* Sr2Li2AsPO8 (Amm2): PBEsol formation energy -2.40 eV/atom
* triclinic BaK2HfSe3S (P1): AM05 (remark: doubtful: it includes the strain energy of another functional's geometry) formation energy -1.47 eV/atom